Calculated properties

Formula & System & Functional & Remark & Formation energy ΔEf with the Fermi level at the center of the bandgap [eV] & Thermodynamically stable charge state at EF = E_VBM + Eg/2 [e] \\
\hline
GaN & molybdenum substitutional on gallium, using elemental reference phases for the atomic chemical potentials & r²SCAN with HSE06 band edges & not checked against measurements & 1.84 & 1 \\